- TaTiZr2Si8 (space group P2), +1.12% shear, axes [100] and [010]: MACE-MPA-0 (machine-learned potential) strain energy per atom 0.452 meV/atom, shear stress τ 0.848 GPa
- GaBSb2 (space group P3m1): DFT (PBEsol) ρ 5.882 g cm⁻³, mean nearest-neighbour distance 2.380 Å, unit-cell parameter a 3.970 Å, unit cell dimension c 6.702 Å, ⟨d⟩ from the B site to its 4 NNs 2.368 Å
- rhombohedral GeTe, -0.75% equibiaxial strain in (0001): DFT (PBEsol) lattice strain Δd/d0 of the (0001) planes 0.704 %
- CuTa (space group C2/m), uniaxially strained by -1.5% along [100]: ADP (force field) (remark: doubtful: it relaxed to a cell whose proportions differ from the given one's by over 8%) strain energy per atom 0.598 meV/atom, σ_uniaxial (tensile > 0) -0.556 GPa
- gamma-CuTi (space group P4/nmm), uniaxially strained by +0.75% along [110]: DFT (r2SCAN) unit-cell parameter a 3.117 Å, unit cell dimension c 5.848 Å, ρ 6.514 g cm⁻³, mean nearest-neighbour distance 2.580 Å, minimum first-shell distance around Ti 2.622 Å, longest Ti–neighbour distance in the first coordination sphere 3.140 Å; vs measured: unstrained CuTi (amorphous): density 6.25 g/cm³; unstrained CuTi (γ, B11, P4/nmm): a = 3.107, c = 5.919 Å
- MnLaSi2 (space group Cmcm), (100)-plane biaxial strain: +3.6%, cell clamped out of plane: LAK calculated bandgap energy 0.00 eV
- ordered In0.5Ga0.5S0.5Se0.5, nanosheet, uniaxially strained in-plane by +4.8%, normal to a shortest lattice vector: vdW-DF-cx (remark: doubtful) ionization potential 6.19 eV
- ordered Zr0.5Ti0.5Ge (space group R-3m), uniaxially strained by -1.6% along [0001]: DFT (PBE) volume 19.0 A^3/atom
- PbKCl3 (space group Pm-3m): PET-OMAD-S (machine-learned potential) volume 35.1 A^3/atom
- ordered Mg0.5Hg0.5ClBr (space group Cm): DFT-LDA calculated direct gap Eg,dir 2.175 eV
- Al2GaB3N6 (space group P3m1): DFT (r2SCAN) (remark: without LO-TO splitting) highest phonon wavenumber at q = 0 (without LO–TO splitting) 1228 cm-1
- AlGaO3 (space group R-3): optB86b-vdW (remark: doubtful: it includes the strain energy of another functional's geometry) E_f -2.67 eV/atom